First-principles data

crystal & symmetry & case & theory & remark & result & expt. \\
\hline
LaAlO3 & Cmcm & Ge substituting for Al (site 2 of 2), 1 in 6 & DFT-PBEsol & - & calculated maximum gap around the Fermi energy 2.313 eV; calculated occupied-unoccupied gap 0.475 eV & undoped LaAlO3 (amorphous): band gap = 5.6 eV \\
Pt3S2Se4 & P-3m1 & neutral interstitial H atom, 36 atoms per supercell, pure elements as reference & r2SCAN+D3(BJ)-ATM & doubtful: it includes the strain energy of another functional's geometry & ΔEf 0.74 eV & - \\
BaCl2 & P-62m & (10-10) surface, 13.8 Å film & DFT (r2SCAN) & - & ionisation energy 7.21 eV & - \\
(11-20)-oriented Al2NP surface & P3m1 & 6.9 Å thick & DFT (r2SCAN) & - & specific surface energy 0.46 J m-2 & - \\